Calculated properties

Compound	Space group	Theory	Density [g/cm^3]	avg. NN distance r$_{NN}$ [Å]	a-axis length [Å]	Lattice parameter b [Å]	Unit-cell parameter c [Å]	⟨d⟩ from the Ag site to its 10 NNs [Å]
intermetallic AgZn$_{2}$Al	Pmmn	DFT (r2SCAN)	7.174	2.690	4.811	5.410	4.724	2.779